Simulation summary

free-standing graphene with a six-atom hole (one ring) whose 6 rim atoms are replaced by O, 66 atoms per periodic cell of the layer by r²SCAN+rVV10 -> work function 4.06 eV
clean TiN(100), O atom (in CO; bonded to C) of the adsorbed product of the step Ru(dmbd)(CO)3 → Ru(dmbd)(CO)2* + CO* (dmbd = 2,3-dimethylbutadiene), adsorbate coverage of 0.86 per nm² by r²SCAN ΔSCF on r²SCAN+rVV10 geometries (remark: its lab check passed, but had no case like this; the product may have lower forms) -> Fermi-referenced O 1s XPS binding energy calibrated to a single measured peak 533.01 eV